Computed values

Calculations on the 3C polytype of SiC (F-43m) with gallium substituting for 3.12% of the carbon at a dopant density of 1.5×10²¹ cm⁻³ (periodic array of neutral dopants, at the undoped r2SCAN lattice, no spin-orbit coupling) with TASK on r2SCAN geometries (remark: not checked against measurements; the valence band edge is ill-defined) yield a computed mean energy of the majority-spin Ga p level in the gap (above the valence band edge) of 0.83 eV, a computed bottom of the majority-spin Ga p level in the gap (above the valence band edge) of 0.48 eV, a computed top of the majority-spin Ga p level in the gap (above the valence band edge) of 1.09 eV, a majority-spin Ga p gap-state occupancy of 100 % and a share on Ga of the majority-spin Ga p level in the gap of 30 %.